Simulation summary

Calculations on MgZnS2 (P3m1) (at 2 GPa) with PBEsol yield a lowest optical phonon at the zone centre (negative if imaginary) of 67.01 cm⁻¹, a mean lattice thermal conductivity at 300 K of 14.63 W/(m K), a lattice thermal conductivity across the c axis at 300 K of 15.85 W/(m K), a lattice thermal conductivity along the c axis at 300 K of 12.21 W/(m K) and a mean lattice thermal conductivity at 300 K with a single isotope of each element of 15.27 W/(m K).
Calculations on Sr3CuAg2As3 (R32) with TM yield a density of states within about 0.2 eV of the Fermi level of 0.205 states/eV per atom.
With r²SCAN, we obtain for ordered Ga0.75Al0.25P0.5Sb0.5 (P3m1) (at the lattice parameters of Ga3AlAs2Sb2) a density of states within about 0.2 eV of the Fermi level of 0.027 states/eV per atom.
With r2SCAN+SOC, we obtain for TaNb2Ge6 (C222) a volume of 16.1 Å³ per atom.
Calculations on vanadium digermanide (Fddd) with PBEsol (remark: without LO-TO splitting) yield a top optical phonon of 299 cm⁻¹.
Calculations on In5NP3As (R3m) with PBEsol yield a shear modulus (Hill average) of 28.85 GPa, a Young's modulus (Hill average) of 75.97 GPa, an elastic constant C11 of 110.2 GPa, an elastic constant C12 of 49.83 GPa, an elastic constant C13 of 42.67 GPa and an elastic constant C33 of 132.0 GPa.
With PBEsol, we obtain for Sn3Te2Se (R32) a volume of 29.1 Å³ per atom.
Calculations on zinc tin diphosphide (P-4m2) (biaxially strained by -2% in the (001) plane) with r²SCAN yield a theoretical smallest direct gap of 1.047 eV. When unstrained ZnSnP2 (chalcopyrite, I-42d) is measured, the band gap is 1.45 eV.
Calculations on Ga3BP4 (Cm) with PBEsol yield an energy of formation of -0.25 eV per atom.
Calculations on ordered Sc2TiMg0.5Zn0.5N (I4/mmm) with PET-OMat-S (machine-learned potential) yield an elastic Debye temperature of 563.6 K.
Calculations on BeZnSnPbP4 (I-4) with PET-OMat-S (machine-learned potential) yield a bulk modulus of 65 GPa.
Calculations on MgCuO2 (Cmme) (uniaxial strain ε = +1.5% along [010]) with SevenNet-0 (machine-learned potential) yield an energy relative to the unstrained cell of 1.125 meV/atom and a uniaxial stress, positive in tension of 2.382 GPa.
Calculations on Ba2CuSi (R3m) with SCAN (remark: doubtful: it includes the strain energy of another functional's geometry) yield an energy of formation of -0.30 eV per atom.
Calculations on Rb2CaCd2Te4 (C2/m) (at the lattice parameters of Cs2CaCd2Te4) with HSE06 yield a theoretical band gap of 2.18 eV.
With HSE06, we obtain for ScPt2Zn (I4/mmm) (uniaxial strain ε = -2.25% along [100]) a density of states within about 0.2 eV of the Fermi level of 0.242 states/eV per atom, a mean Fermi velocity of 8.944 10⁵ m/s, an energy relative to the unstrained cell of 3.540 meV/atom and a uniaxial stress, positive in tension of -3.059 GPa.
Calculations on Ti6SnSb2 (P-62m) with PBEsol yield a volume of 18.5 Å³ per atom.